Simulation summary

We ran r2SCAN meta-GGA on a Ga atom (bonded to 4 O; 3.25 Å from the defect) at interstitial H (charge +1; as a hydroxyl; nearest metals Ga at 2.4 Å, Ga at 2.7 Å, Zn at 2.7 Å, Ga at 2.8 Å and Ga at 3.2 Å) in InGaZnO₄ with an amorphous structure (remark: not checked against measurements; a learned potential made the glass; includes a lasting rearrangement of the glass; without the cell's charged background, about 0.2 eV higher per unit of positive charge; with the core hole its sign may differ) and found that its Ga 1s XPS binding energy shift (initial-state approximation) referenced to the mean of all Ga sites in the defect-free film is 0.03 eV and its initial-state ΔBE(Ga 1s) vs. the same atom without the defect is 0.01 eV.
When a Ga atom (bonded to 5 O; 2.49 Å from the defect) at interstitial H (charge +1; as a hydroxyl; nearest metals Ga at 2.5 Å, Ga at 2.6 Å, In at 2.7 Å, Ga at 2.7 Å and In at 2.9 Å) in non-crystalline In-Ga oxide of metal composition In:Ga = 1:2 is calculated with r2SCAN meta-GGA (remark: not checked against measurements; a learned potential made the glass; includes a lasting rearrangement of the glass; without the cell's charged background, about 0.2 eV higher per unit of positive charge; with the core hole its sign may differ), the Ga 1s XPS binding energy shift (initial-state approximation) referenced to the mean of all Ga sites in the defect-free film is 0.07 eV and the initial-state ΔBE(Ga 1s) vs. the same atom without the defect is 0.19 eV.
We ran r2SCAN meta-GGA on a Ga atom (bonded to 4 O; 2.55 Å from the defect) at an O vacancy holding two H (charge +2; as one H on metal and a hydroxyl; the missing O was bonded to 1 In, 2 Ga and 1 Zn; nearest metals Ga at 1.7 Å, Ga at 2.2 Å, In at 2.4 Å, Zn at 2.5 Å and Zn at 3.6 Å) in amorphous In-Ga-Zn oxide (In:Ga:Zn = 1:2:1) (remark: not checked against measurements; a learned potential made the glass; without the cell's charged background, about 0.2 eV higher per unit of positive charge; with the core hole its sign may differ) and found that its Ga 1s XPS binding energy shift (initial-state approximation) referenced to the mean of all Ga sites in the defect-free film is -0.10 eV and its initial-state ΔBE(Ga 1s) vs. the same atom without the defect is 0.01 eV.
When a Ga atom (bonded to 5 O; 3.31 Å from the defect) at an O vacancy holding one H (charge -1; as H on metal; the missing O was bonded to 2 In and 2 Zn; nearest metals In at 2.1 Å, Zn at 2.2 Å, Zn at 2.3 Å, In at 2.4 Å and In at 2.8 Å) in a-InGaZnO (In:Ga:Zn = 4:2:3) is calculated with r2SCAN meta-GGA (remark: not checked against measurements; a learned potential made the glass; it may ionize in a larger cell; metals trap two of the electrons, and in HSE06 such forms are almost never as stable as charge +1; without the cell's charged background, about 0.2 eV higher per unit of positive charge; with the core hole its sign may differ), the Ga 1s XPS binding energy shift (initial-state approximation) referenced to the mean of all Ga sites in the defect-free film is 0.22 eV and the initial-state ΔBE(Ga 1s) vs. the same atom without the defect is 0.20 eV.
We ran r2SCAN meta-GGA on a Ga atom (neighbours O at 1.82, 1.85 and 1.87 Å; H at 1.59 Å; nearest metal Zn at 3.03 Å; 1.59 Å from the defect) at an O vacancy holding one H (charge -1; as H on metal; the missing O was bonded to 1 In, 1 Ga and 2 Zn; nearest metals In at 1.9 Å, Ga at 1.9 Å, Zn at 2.4 Å, Zn at 2.4 Å and Zn at 3.4 Å) in a-InGaZnO (In:Ga:Zn = 2:1:3) (remark: not checked against measurements; a learned potential made the glass; it may ionize in a larger cell; metals trap two of the electrons, and in HSE06 such forms are almost never as stable as charge +1; without the cell's charged background, about 0.2 eV higher per unit of positive charge; with the core hole its sign may differ) and found that its Ga 1s XPS binding energy shift (initial-state approximation) referenced to the mean of all Ga sites in the defect-free film is 0.38 eV and its initial-state ΔBE(Ga 1s) vs. the same atom without the defect is 0.30 eV.
We ran r2SCAN meta-GGA on a Ga atom (bonded to 4 O; 3.11 Å from the defect) at an O vacancy holding one H (charge +1; as H on metal; the missing O was bonded to 3 Ga; nearest metals Ga at 1.9 Å, Ga at 2.1 Å, Ga at 2.3 Å, In at 3.0 Å and Ga at 3.4 Å) in non-crystalline In-Ga oxide of metal composition In:Ga = 1:5 (remark: not checked against measurements; a learned potential made the glass; without the cell's charged background, about 0.2 eV higher per unit of positive charge; with the core hole its sign may differ) and found that its Ga 1s XPS binding energy shift (initial-state approximation) referenced to the mean of all Ga sites in the defect-free film is 0.20 eV and its initial-state ΔBE(Ga 1s) vs. the same atom without the defect is 0.07 eV.
When a Ga atom (bonded to 4 O; 2.96 Å from the defect) at an O vacancy (charge 0; the missing O was bonded to 3 Ga; nearest metals Ga at 1.6 Å, Ga at 1.6 Å, Ga at 3.0 Å, Ga at 3.1 Å and Ga at 3.8 Å) in Ga₂O₃ with an amorphous structure is calculated with r2SCAN meta-GGA (remark: not checked against measurements; a learned potential made the glass; with the core hole its sign may differ), the Ga 1s XPS binding energy shift (initial-state approximation) referenced to the mean of all Ga sites in the defect-free film is 0.53 eV and the initial-state ΔBE(Ga 1s) vs. the same atom without the defect is 0.27 eV.
When a Ga atom (with a share of the trapped electrons; neighbours O at 1.94, 1.97 and 1.98 Å; nearest metal Zn at 2.46 Å; 1.47 Å from the defect) at an O vacancy (charge 0; the missing O was bonded to 1 In, 1 Ga and 2 Zn; nearest metals Ga at 1.5 Å, Zn at 1.5 Å, Zn at 2.3 Å, In at 2.7 Å and Ga at 3.4 Å) in a-InGaZnO (In:Ga:Zn = 1:3:2) is calculated with r2SCAN meta-GGA (remark: not checked against measurements; a learned potential made the glass; with the core hole its sign may differ), the Ga 1s XPS binding energy shift (initial-state approximation) referenced to the mean of all Ga sites in the defect-free film is 0.32 eV and the initial-state ΔBE(Ga 1s) vs. the same atom without the defect is -0.26 eV.
When a Ga atom (bonded to 4 O; 3.67 Å from the defect) at an O vacancy (charge +2; the missing O was bonded to 2 In and 1 Ga; nearest metals In at 2.1 Å, Ga at 2.5 Å, In at 2.6 Å, In at 3.2 Å and In at 3.3 Å) in non-crystalline In-Ga oxide of metal composition In:Ga = 1:1 is calculated with r2SCAN meta-GGA (remark: not checked against measurements; a learned potential made the glass; includes a lasting rearrangement of the glass; without the cell's charged background, about 0.2 eV higher per unit of positive charge; with the core hole its sign may differ), the Ga 1s XPS binding energy shift (initial-state approximation) referenced to the mean of all Ga sites in the defect-free film is 0.21 eV and the initial-state ΔBE(Ga 1s) vs. the same atom without the defect is 0.00 eV.
We ran r2SCAN meta-GGA on a Ga atom (bonded to 5 O; 3.23 Å from the defect) at interstitial H (charge +1; as a hydroxyl; nearest metals Zn at 2.3 Å, Zn at 2.5 Å, In at 2.7 Å, Ga at 2.9 Å and Ga at 3.0 Å) in a-InGaZnO (In:Ga:Zn = 2:2:1) (remark: not checked against measurements; a learned potential made the glass; includes a lasting rearrangement of the glass; without the cell's charged background, about 0.2 eV higher per unit of positive charge; with the core hole its sign may differ) and found that its Ga 1s XPS binding energy shift (initial-state approximation) referenced to the mean of all Ga sites in the defect-free film is 0.26 eV and its initial-state ΔBE(Ga 1s) vs. the same atom without the defect is 0.05 eV.
When a Ga atom (bonded to 4 O; 3.53 Å from the defect) at an O vacancy (charge 0; the missing O was bonded to 3 In; nearest metals In at 1.9 Å, In at 1.9 Å, In at 2.0 Å, Ga at 3.5 Å and In at 3.8 Å) in a-InGaZnO (In:Ga:Zn = 3:1:1) is calculated with r2SCAN meta-GGA (remark: not checked against measurements; a learned potential made the glass; with the core hole its sign may differ), the Ga 1s XPS binding energy shift (initial-state approximation) referenced to the mean of all Ga sites in the defect-free film is 0.14 eV and the initial-state ΔBE(Ga 1s) vs. the same atom without the defect is 0.03 eV.
We ran r2SCAN meta-GGA on a Ga atom (with a share of the trapped electrons; neighbours O at 1.83, 1.88 and 1.98 Å; nearest metal Ga at 2.44 Å; 1.7 Å from the defect) at an O vacancy holding one H (charge -1; as H on metal; the missing O was bonded to 3 Ga; nearest metals Ga at 1.5 Å, Ga at 1.7 Å, Ga at 1.9 Å, Ga at 3.3 Å and Ga at 3.5 Å) in non-crystalline Ga-Zn oxide of metal composition Ga:Zn = 5:1 (remark: not checked against measurements; a learned potential made the glass; metals trap two of the electrons, and in HSE06 such forms are almost never as stable as charge +1; without the cell's charged background, about 0.2 eV higher per unit of positive charge; with the core hole its sign may differ) and found that its Ga 1s XPS binding energy shift (initial-state approximation) referenced to the mean of all Ga sites in the defect-free film is -0.15 eV and its initial-state ΔBE(Ga 1s) vs. the same atom without the defect is -0.33 eV.
When a Ga atom (bonded to 5 O; 2.61 Å from the defect) at interstitial H (charge -1; as H on metal; nearest metals Ga at 1.7 Å, In at 1.7 Å, Ga at 2.6 Å, In at 2.9 Å and In at 3.4 Å) in non-crystalline In-Ga oxide of metal composition In:Ga = 3:1 is calculated with r2SCAN meta-GGA (remark: not checked against measurements; a learned potential made the glass; usually not the lowest form at this charge; includes a lasting rearrangement of the glass; without the cell's charged background, about 0.2 eV higher per unit of positive charge; with the core hole its sign may differ), the Ga 1s XPS binding energy shift (initial-state approximation) referenced to the mean of all Ga sites in the defect-free film is -0.11 eV and the initial-state ΔBE(Ga 1s) vs. the same atom without the defect is -0.14 eV.
We ran r2SCAN meta-GGA on a Ga atom (neighbours O at 1.82, 1.83, 1.85 and 1.91 Å; nearest metal Ga at 2.91 Å; 2.4 Å from the defect) at interstitial H (charge +1; as a hydroxyl; nearest metals Ga at 2.4 Å, Ga at 2.6 Å, In at 2.8 Å, Zn at 3.1 Å and In at 3.3 Å) in a-InGaZnO (In:Ga:Zn = 1:1:2) (remark: not checked against measurements; a learned potential made the glass; without the cell's charged background, about 0.2 eV higher per unit of positive charge; with the core hole its sign may differ) and found that its Ga 1s XPS binding energy shift (initial-state approximation) referenced to the mean of all Ga sites in the defect-free film is 0.25 eV and its initial-state ΔBE(Ga 1s) vs. the same atom without the defect is 0.43 eV.